Computed values

lanthanum gallium silicide (La$_{6}$GaSi$_{2}$) (Immm, #71) was studied in r2SCAN, where its occupation n_5d per La atom equals 2.2, its DOS-weighted average of E − E$_{F}$ over occupied La 5d states equals -1.37 eV, its occupation n_4f per La atom equals 0.1, its DOS-weighted average of E − E$_{F}$ over occupied La 4f states equals -1.09 eV, its occupation n_4s per Ga atom equals 1.2 and its DOS-weighted average of E − E$_{F}$ over occupied Ga 4s states equals -5.70 eV.
Within r2SCAN, AsCuPdS$_{2}$ (Cmc2$_{1}$, #36) is found to have an occupation n_4p per As atom of 3.2, a DOS-weighted average of E − E$_{F}$ over occupied As 4p states of -4.32 eV, an occupation n_3p per S atom of 4.6 and a DOS-weighted average of E − E$_{F}$ over occupied S 3p states of -3.97 eV.
Within r2SCAN+U, NiNpMoO6 (P-31c) is found to have an occupation n_3d per Ni atom of 8.2, a VBM-referenced center of mass of the occupied Ni 3d partial DOS of -3.60 eV, an occupation n_6d per Np atom of 1.6, a VBM-referenced center of mass of the occupied Np 6d partial DOS of -4.98 eV, an occupation n_5f per Np atom of 3.6 and a VBM-referenced center of mass of the occupied Np 5f partial DOS of -2.54 eV.
Within r2SCAN, NH4NaLi2(SO4)2 (C2) is found to have an occupation n_2p per N atom of 4.2, a VBM-referenced center of mass of the occupied N 2p partial DOS of -7.14 eV, an occupation n_1s per H atom of 0.5, a VBM-referenced center of mass of the occupied H 1s partial DOS of -7.28 eV, an occupation n_3p per S atom of 1.2 and a VBM-referenced center of mass of the occupied S 3p partial DOS of -5.95 eV.
LaMnNi$_{4}$ intermetallic (Cmmm, #65) was studied in r2SCAN, where its occupation n_3d per Ni atom equals 8.9 and its DOS-weighted average of E − E$_{F}$ over occupied Ni 3d states equals -1.80 eV.
Within r2SCAN, ordered Mn$_{5}$Ge$_{1.5}$Si$_{1.5}$ (P$\bar{6}$2m, #189) is found to have an occupation n_3d per Mn atom of 5.8, a DOS-weighted average of E − E$_{F}$ over occupied Mn 3d states of -2.52 eV, an occupation n_4s per Ge atom of 1.4, a DOS-weighted average of E − E$_{F}$ over occupied Ge 4s states of -9.88 eV, an occupation n_4p per Ge atom of 3.2 and a DOS-weighted average of E − E$_{F}$ over occupied Ge 4p states of -4.27 eV.
YZr$_{2}$Rh intermetallic (P4mm, #99) was studied in r2SCAN, where its occupation n_4d per Y atom equals 2.1, its DOS-weighted average of E − E$_{F}$ over occupied Y 4d states equals -1.89 eV, its occupation n_4d per Zr atom equals 3.0, its DOS-weighted average of E − E$_{F}$ over occupied Zr 4d states equals -1.55 eV, its occupation n_4d per Rh atom equals 8.4 and its DOS-weighted average of E − E$_{F}$ over occupied Rh 4d states equals -2.85 eV.
Within r2SCAN, uranium cobalt silicide (UCoSi$_{2}$) (Cmcm, #63) is found to have an occupation n_3p per Si atom of 2.7 and a DOS-weighted average of E − E$_{F}$ over occupied Si 3p states of -3.57 eV.
Within r2SCAN, Sc$_{5}$Co$_{2}$PdIn$_{2}$ intermetallic (P4/mbm, #127) is found to have an occupation n_5s per In atom of 1.2, a DOS-weighted average of E − E$_{F}$ over occupied In 5s states of -5.88 eV, an occupation n_5p per In atom of 2.6 and a DOS-weighted average of E − E$_{F}$ over occupied In 5p states of -2.50 eV.
Cu3CrTe2S2 (Cmm2) was studied in r2SCAN, where its occupation n_5p per Te atom equals 4.4, its DOS-weighted average of E − E$_{F}$ over occupied Te 5p states equals -3.00 eV, its occupation n_3p per S atom equals 4.7 and its DOS-weighted average of E − E$_{F}$ over occupied S 3p states equals -4.07 eV.
YPd$_{4}$AuAl$_{2}$ intermetallic (I4/mmm, #139) was studied in r2SCAN, where its occupation n_4d per Y atom equals 2.0, its DOS-weighted average of E − E$_{F}$ over occupied Y 4d states equals -3.46 eV, its occupation n_4d per Pd atom equals 9.4, its DOS-weighted average of E − E$_{F}$ over occupied Pd 4d states equals -3.80 eV, its occupation n_5d per Au atom equals 9.6 and its DOS-weighted average of E − E$_{F}$ over occupied Au 5d states equals -5.22 eV.
Within r2SCAN+U, bismuth iron oxide (BiFeO$_{4}$) (I4$_{1}$/a, #88) is found to have an occupation n_6s per Bi atom of 1.1, a VBM-referenced center of mass of the occupied Bi 6s partial DOS of -9.06 eV, an occupation n_6p per Bi atom of 1.1, a VBM-referenced center of mass of the occupied Bi 6p partial DOS of -4.24 eV, an occupation n_3d per Fe atom of 5.7 and a VBM-referenced center of mass of the occupied Fe 3d partial DOS of -5.19 eV.
Within r2SCAN+U, Sr5Pu5O18 (P-1) is found to have an occupation n_6d per Pu atom of 1.5, a VBM-referenced center of mass of the occupied Pu 6d partial DOS of -3.39 eV, an occupation n_5f per Pu atom of 4.7, a VBM-referenced center of mass of the occupied Pu 5f partial DOS of -1.55 eV, an occupation n_2p per O atom of 4.7 and a VBM-referenced center of mass of the occupied O 2p partial DOS of -2.50 eV.
Within r2SCAN+U, lanthanum nickel cobalt oxide (La$_{2}$NiCoO$_{6}$) (P2$_{1}$/c, #14) is found to have an occupation n_5d per La atom of 1.1, a VBM-referenced center of mass of the occupied La 5d partial DOS of -3.18 eV, an occupation n_4f per La atom of 0.2, a VBM-referenced center of mass of the occupied La 4f partial DOS of -2.26 eV, an occupation n_3d per Ni atom of 8.1 and a VBM-referenced center of mass of the occupied Ni 3d partial DOS of -3.26 eV.
CsCl-type cesium bromide (Pm$\bar{3}$m, #221) was studied in r2SCAN+rVV10, where its occupation n_5p per Cs atom equals 6.0, its VBM-referenced center of mass of the occupied Cs 5p partial DOS equals -6.68 eV, its occupation n_4p per Br atom equals 5.8 and its VBM-referenced center of mass of the occupied Br 4p partial DOS equals -0.54 eV.
copper gallium hafnium selenide (CuGaHfSe$_{3}$) (Cmcm, #63) was studied in r2SCAN, where its occupation n_4s per Ga atom equals 1.9, its VBM-referenced center of mass of the occupied Ga 4s partial DOS equals -4.25 eV, its occupation n_4p per Ga atom equals 1.0, its occupation n_3d per Cu atom equals 9.7, its VBM-referenced center of mass of the occupied Cu 3d partial DOS equals -2.55 eV and its occupation n_5d per Hf atom equals 2.8.
Within r2SCAN, YZr4Ir5 (P4/mmm) is found to have an occupation n_4d per Y atom of 2.1, a DOS-weighted average of E − E$_{F}$ over occupied Y 4d states of -2.71 eV, an occupation n_4d per Zr atom of 2.9, a DOS-weighted average of E − E$_{F}$ over occupied Zr 4d states of -3.61 eV, an occupation n_5d per Ir atom of 8.0 and a DOS-weighted average of E − E$_{F}$ over occupied Ir 5d states of -3.34 eV.
Within r2SCAN+rVV10, barium platinum antimonide (Ba$_{3}$Pt$_{4}$Sb$_{4}$) (Immm, #71) is found to have an occupation n_5p per Sb atom of 3.8 and a DOS-weighted average of E − E$_{F}$ over occupied Sb 5p states of -3.20 eV.
Within r2SCAN, Zr2Cu4As5 (I4/mmm) is found to have an occupation n_4d per Zr atom of 3.1, a DOS-weighted average of E − E$_{F}$ over occupied Zr 4d states of -3.39 eV, an occupation n_3d per Cu atom of 9.7, a DOS-weighted average of E − E$_{F}$ over occupied Cu 3d states of -3.43 eV, an occupation n_4s per As atom of 1.6 and a DOS-weighted average of E − E$_{F}$ over occupied As 4s states of -11.94 eV.
Within r2SCAN+U, rubidium zinc molybdenum fluoride (RbZnMoF$_{6}$) (Imma, #74) is found to have an occupation n_4p per Rb atom of 6.0, a VBM-referenced center of mass of the occupied Rb 4p partial DOS of -10.13 eV, an occupation n_3d per Zn atom of 9.9, a VBM-referenced center of mass of the occupied Zn 3d partial DOS of -4.28 eV, an occupation n_4d per Mo atom of 3.8 and a VBM-referenced center of mass of the occupied Mo 4d partial DOS of -2.67 eV.
Within r2SCAN, Mg$_{5}$Au$_{2}$Ga$_{5}$ intermetallic (C2/m, #12) is found to have an occupation n_5d per Au atom of 9.6, a DOS-weighted average of E − E$_{F}$ over occupied Au 5d states of -5.62 eV, an occupation n_4s per Ga atom of 1.4, a DOS-weighted average of E − E$_{F}$ over occupied Ga 4s states of -6.53 eV, an occupation n_4p per Ga atom of 2.9 and a DOS-weighted average of E − E$_{F}$ over occupied Ga 4p states of -3.23 eV.
Within r2SCAN, MnNi2Cu (P4/mmm) is found to have an occupation n_3d per Mn atom of 5.7, a DOS-weighted average of E − E$_{F}$ over occupied Mn 3d states of -2.68 eV, an occupation n_3d per Ni atom of 8.9, a DOS-weighted average of E − E$_{F}$ over occupied Ni 3d states of -1.76 eV, an occupation n_3d per Cu atom of 9.7 and a DOS-weighted average of E − E$_{F}$ over occupied Cu 3d states of -3.20 eV.
Within r2SCAN, FGdMoO$_{4}$ (P2$_{1}$/c, #14) is found to have an occupation n_2p per O atom of 4.7, a VBM-referenced center of mass of the occupied O 2p partial DOS of -1.85 eV, an occupation n_2p per F atom of 5.6 and a VBM-referenced center of mass of the occupied F 2p partial DOS of -2.26 eV.
Within r2SCAN, lutetium cobalt germanide (LuCoGe$_{2}$) (Cmcm, #63) is found to have an occupation n_5d per Lu atom of 2.2, a DOS-weighted average of E − E$_{F}$ over occupied Lu 5d states of -3.21 eV, an occupation n_4f per Lu atom of 14, a DOS-weighted average of E − E$_{F}$ over occupied Lu 4f states of -5.32 eV, an occupation n_3d per Co atom of 8.1 and a DOS-weighted average of E − E$_{F}$ over occupied Co 3d states of -1.71 eV.